- AgGa$_{11}$O$_{12}$F$_{12}$ in No. 5: r2SCAN calculated band-gap energy 1.2 eV
- Li$_{2}$BaMg$_{2}$Si$_{2}$ in No. 166, (0001) surface: r2SCAN+rVV10 surface formation energy 0.9 J m⁻²
- CaWO4 in P2/c: r2SCAN calculated band-gap energy 3.9 eV
- TiNiRh$_{2}$ in No. 63, (221) surface: r2SCAN WF 4.6 eV
- K$_{10}$Cd$_{5}$OTe$_{9}$ in No. 12: r2SCAN+rVV10 density 3.96 g cm⁻³, decomposition energy (negative if stable) 43 meV per atom, atomisation energy per atom 2.68 eV per atom
- Ag$_{2}$MgGeSe$_{4}$ in No. 82: r2SCAN+rVV10 magnetization M 0.0 μB per atom
- Hf$_{2}$OsAl$_{3}$ in No. 194: r2SCAN (remark: the magnetic order is undecided) magnetization M 0.0 μB per atom
- tin dioxide (SnO$_{2}$) in No. 14: HSE06 calculated band-gap energy 3.2 eV [measured: SnO2 (phase not stated): band gap = 3.6 eV (bulk, approximate)]
- InHf$_{4}$Sn$_{2}$N$_{3}$ in No. 166, neutral In vacancy defect: r2SCAN net magnetic moment of the vacancy supercell relative to the pristine supercell 0.00 μB
- LiV$_{2}$CS$_{2}$ in No. 164: r2SCAN cell volume per atom 13 Å^3/atom
- Hf$_{12}$Ti$_{35}$Re in No. 38: r2SCAN magnetization M 0.0 μB per atom
- CoPtH in No. 123, (101) surface: r2SCAN WF 4.9 eV